potassium mercury telluride (K6HgTe4) (P6_3mc) / r2SCAN+D3(BJ) / orientationally averaged effective hole mass (harmonic average): 0.869 mₑ
lithium indium oxide (R-3m) / LDA (VWN) (remark: doubtful) / orientationally averaged effective hole mass (harmonic average): 1.156 mₑ
lanthanum lead zirconium oxide (La2PbZrO6) (R32) / PBE / orientationally averaged effective hole mass (harmonic average): 2.011 mₑ
Ca3F2Br4 (I4/mmm) / PBEsol / orientationally averaged effective hole mass (harmonic average): 1.998 mₑ
ordered Ge1.5Si1.5N4 (P-6), biaxially strained by +1.5% in the (0001) plane, cell otherwise fixed / MS2 (remark: doubtful) / orientationally averaged effective hole mass (harmonic average): 2.984 mₑ
Cs4ClBr3 (Cmmm), -1.5% biaxial strain in the (001) plane, other dimensions held / PBE (remark: doubtful) / orientationally averaged effective hole mass (harmonic average): 1.621 mₑ
orthorhombic magnesium germanium nitride (Pna2_1) / PBEsol+D3 / orientationally averaged effective hole mass (harmonic average): 0.567 mₑ
In2GaSe3, sheet, +1% uniaxial strain along a shortest lattice vector / PBEsol / orientationally averaged effective hole mass (harmonic average): 3.086 mₑ / energy relative to the unstrained structure: 0.527 meV per atom / in-plane uniaxial stress (+ tensile, − compressive): 0.543 N/m
potassium lanthanum titanium oxide (KLaTi2O6) (Fm-3m), at the lattice parameters of KLaHf2O6 / r2SCAN (remark: doubtful) / orientationally averaged effective hole mass (harmonic average): 1.407 mₑ
monoclinic indium germanate, uniaxial strain ∥ [001]: +2.4%, transverse dimensions constant / PBE+D3 / orientationally averaged effective hole mass (harmonic average): 1.360 mₑ
CaPbHf2O6 (Amm2) / PBEsol / orientationally averaged effective hole mass (harmonic average): 0.608 mₑ
YSi2TaO8 (I-4m2) / PBEsol / orientationally averaged effective hole mass (harmonic average): 2.416 mₑ / modulus of rigidity (Hill average): 98.46 GPa / Hill-averaged Young's modulus: 256.3 GPa / stiffness matrix element C11: 404.8 GPa / stiffness matrix element C12: 60.30 GPa